## Na2CdSiSe4 [I-42m]
r2SCAN meta-GGA results
volume: 24.0 Å³/atom